Simulation summary

compound  system  theory  remark  infrared intensity per cell for polarization perpendicular to the surface [km/mol]
low-cristobalite SiO$_{2}$(101) (single-silanol coverage: 4.9 nm⁻²)  band of the bend of OH bonded to Al (mixed with the motion of the slab's own bonds; the lower in wavenumber of 2 such; one mode per cell) at the reacting site before the step Al-O-H* + HfCl4 → Al-O-HfCl3* + HCl (earlier: AlMe3 monomer binds at O-H and loses Me as CH4, then H2O replaces the grafted group's Me with OH, releasing CH4 (twice)), 1.6 nm² supercell  r2SCAN+rVV10  not checked against measurements; less sure, as it couples to atoms that were held  0.0